DFT results

At the MACE-MPA-0 (machine-learned potential) level, a Bi dopant on a Sn site in ilmenite-type zinc metastannate (substituted fraction x = 1/8) shows a substitution energy E<sub>sub</sub> of 2.32 eV. According to PW91, P substituting for Se (site 1 of 3) in La3CuGeSe7 in P63 (1 in 14) (remark: doubtful: it includes the strain energy of another functional's geometry) has a substitution energy E<sub>sub</sub> of 2.05 eV. According to r²SCAN, Sb substituting for V in VNb2CN2 in P-6m2 (1 in 4) has a substitution energy E<sub>sub</sub> of 6.22 eV. At the GGA-PBEsol level, In substituting for Al (site 2 of 3) in Ru8CuAl7 in I4/mmm (1 in 14) shows a substitution energy E<sub>sub</sub> of 1.93 eV. At the GGA-PBEsol level, a Pb dopant on an Al site (next to 1 As and 3 P) in Al<sub>3</sub>P<sub>2</sub>As in Imm2 (substituted fraction x = 1/15) (remark: doubtful: it includes the strain energy of another functional's geometry) shows a substitution energy E<sub>sub</sub> of 2.27 eV. According to GGA-PBE, a Ti dopant on a Nb site in HfTaNbC<sub>3</sub> in I4mm (substituted fraction x = 1/5) has a substitution energy E<sub>sub</sub> of -0.66 eV. According to GGA-PBEsol, Pb substituting for In in Y2Sc2InN5 in R3m (1 in 4) (remark: doubtful) has a substitution energy E<sub>sub</sub> of 1.97 eV. At the GGA-PBE level, a Ni dopant on a Fe site in KFeTe<sub>2</sub> in C2/c ((010)-oriented, in-plane biaxial strain of +3%, 1 of 8 sites doped) shows a substitution energy E<sub>sub</sub> of 0.30 eV. According to rVV10, Bi substituting for Ta in TaMoS2Se2 in P-6m2 (1 in 4) (remark: doubtful: it includes the strain energy of another functional's geometry) has a substitution energy E<sub>sub</sub> of 4.35 eV. At the SCAN level, a Ge dopant on a Sn site in SnSiO<sub>4</sub> in P2<sub>1</sub> (substituted fraction x = 1/6) (remark: doubtful: it includes the strain energy of another functional's geometry) shows a substitution energy E<sub>sub</sub> of -0.79 eV. At the rev-vdW-DF2 level, Hf at a substitutional site in tungsten (W) in Im-3m (substituted fraction x = 1/32) (remark: doubtful: it includes the strain energy of another functional's geometry) shows a substitution energy E<sub>sub</sub> of -0.18 eV. At the GGA-PBE level, a Ge dopant on a Sb site in CuPt-ordered In<sub>2</sub>AsSb (substituted fraction x = 1/7) shows a substitution energy E<sub>sub</sub> of 0.71 eV.